Simulation summary

| compound | space group | system | theory | remark | heat of formation [eV per atom] |
|---|---|---|---|---|---|
| AgAlSeS | I2₁2₁2₁, #24 | - | DFT (r2SCAN) | - | -0.83 |
| Zr2Ge2TeO | P4mm | - | DFT-PBE | - | -0.98 |
| PtTa₄C₄Sn | P3m1, #156 | - | DFT-PBE | doubtful: it includes the strain energy of another functional's geometry | 0.09 |
| CdZnF4 | Cmmm | - | DFT-PBEsol | - | -2.21 |
| ZrPtSi₂ | Pmc2₁, #26 | - | PW91 | - | -0.57 |
| LiHgSi₁₂ | P6/mmm, #191 | - | DFT-PBEsol | doubtful: it relaxed to a cell whose proportions differ from the given one's by over 8% | 0.56 |
| TiSiC2 | P3m1 | - | DFT-PBE | - | -0.14 |
| Mo₂SSe₂Te | P3m1, #156 | P3m1 site ordering, fraction of unlike pairs = 4% | rev-vdW-DF2 | - | -0.62 |
| NaLaPI | P4/mmm, #123 | - | PBE+D3 | - | -1.38 |
| LiInIr₄O₈ | F4̄3m, #216 | - | DFT-PBE | - | -0.72 |
| NbSn₃S₈ | P6̄m2, #187 | - | DFT (LDA) | doubtful: it includes the strain energy of another functional's geometry | -0.46 |
| Pb₃ZrTi₂O₉ | Cmmm, #65 | - | DFT (r2SCAN) | doubtful: it includes the strain energy of another functional's geometry | -2.63 |
| TaNb₃N₄ | P6̄m2, #187 | - | SCAN | doubtful: it includes the strain energy of another functional's geometry | -1.35 |
| ZrSnSe₄ | - | 2D slab | PET-OMAD-S (machine-learned potential) | - | -0.78 |
| Al₅P₃As₂ | R3m, #160 | - | DFT-PBEsol | doubtful: it includes the strain energy of another functional's geometry | -0.51 |
| Sc₂SSe₂ | - | 2D slab | DFT (r2SCAN) | doubtful: it includes the strain energy of another functional's geometry | -1.99 |